Calculated properties

We ran PBE+D3 on an atomically thin sheet of 1T-SnS2 (2 layers) and found that its VBM depth below vacuum is 7.0 eV. Experiment gives SnS2 (P-3m1) an ionisation energy of 6.44 eV (single crystal, 300 K, slight surface contamination, possible band bending, XPS).
When SnAgAu2 in P-6m2 is calculated with PET-OMAD-S (machine-learned potential) (remark: without LO-TO splitting), the top zone-centre optical mode is 165 cm^-1.
When the (110) face of NiCoFe2 in Pmmm (6.1 Å film) is calculated with MACE-MPA-0 (machine-learned potential), the surface energy is 2.0 J/m2.
When Va_Rh⁰ in PtRh in R-3m (32-atom cell) is calculated with GGA-PBEsol, the mean density of states in a window of roughly ±0.4 eV centred on EF is 1.545 states/eV per atom.
We ran GGA-PBEsol on the (100) face of tetragonal HfO2 (8.9 Å film) and found that its VBM depth below vacuum is 5.1 eV.
When the (11-20) face of CuCo2 in P-3m1 (6.2 Å film) is calculated with MEAM (force field), the surface energy is 1.9 J/m2.
When Mo3WN2 in Imm2 is calculated with GGA-PBE, the lattice parameter along the a axis is 4.211 Å, the lattice parameter b is 4.240 Å, the lattice parameter c is 8.230 Å, the D_calc is 11.29 g/cm^3, the average nearest-neighbor distance ⟨dNN⟩ is 2.119 Å and the shortest interatomic contact is 2.108 Å.
When Sr_La in Hg2La in P6/mmm (under -3% of biaxial strain in the (0001) plane, 1 in 12) is calculated with PET-OMat-S (machine-learned potential), the energy of substitution is 0.0 eV.